Simulation summary

DFT-r2SCAN gives TbIrGa3 (011) [Pnma] a WF of 3.75 eV.

DFT-r2SCAN predicts that Hf2InGa2 (210) [P4/mbm] has a WF of 4.31 eV.

DFT-r2SCAN gives the (112) surface of TiTa4W3 [Pmmm] a WF of 4.79 eV.

DFT-r2SCAN predicts that the (10-10) surface of C14 ZrAl2 [P63/mmc] has a WF of 3.83 eV.

DFT-r2SCAN predicts that SmMn2Ge2 (103) [I4/mmm] has a WF of 3.87 eV.

DFT-r2SCAN predicts that VCr (110) [Pm-3m] has a WF of 4.55 eV.

DFT-r2SCAN predicts that Hg12Cd11AuO24 (10-1) [C2/m] has a WF of 4.20 eV.

r²SCAN+rVV10 gives AlHf4N3 (10-12) [P63/mmc] a WF of 3.34 eV.

DFT-r2SCAN predicts that LaPd3Pt2 (221) [Cmmm] has a WF of 4.09 eV.

r²SCAN+rVV10 predicts that TaMo2 (103) [I4/mmm] has a WF of 4.66 eV.

DFT-r2SCAN predicts that the (331) surface of Fe2GeO4 [Fd-3m] has a WF of 4.42 eV.

DFT-r2SCAN gives VNi2Ir (112) [I-4m2] (ISPIN = 1) a WF of 5.06 eV.